Calculated properties

r²SCAN predicts that an O vacancy near the interface of amorphous Al2O3 on bixbyite In2O3(001) (3.0 Å into the amorphous Al2O3 from interface 1, at a site bonded to 3 Al) (remark: one site in one model; one charge is only metastable; the same calculation in HSE06 missed its lab check) has a thermodynamic charge transition level ε(+1/0) above the valence-band maximum of bixbyite In2O3 of 2.13 eV.